| crystal | case | functional | remark | log10(net TOF / s⁻¹) at 150 °C, without competing reactions | log10(net TOF / s⁻¹) at 250 °C, without competing reactions | log10(net TOF / s⁻¹) at 350 °C, without competing reactions |
|---|---|---|---|---|---|---|
| OH-terminated amorphous SiO<sub>2</sub> (4.1 OH nm⁻²) | reaction O-H* + Ru(dmbd)(CO)3 → O-Ru(CO)3(dmbd·H)* (Ru(dmbd)(CO)3 = tricarbonyl(2,3-dimethylbutadiene)ruthenium) at a full inhibitor layer of trimethoxy(propyl)silane (bound by Si(nPr)(OMe)3 + H* → SiC5H13O2* + CH4O; 2.8 per nm²), less one molecule per cell,, 1.45 nm² supercell, gas pressure 10 Pa | transition-state theory on ωB97M-V//r2SCAN+rVV10 | not checked against measurements; an unconfirmed saddle; one patch of a glass that a learned potential made; the product can fall back, so it assumes a further step that takes 1 s; the slab has a lower form; with estimated vibrations | -19.1 | -18.6 | -18.2 |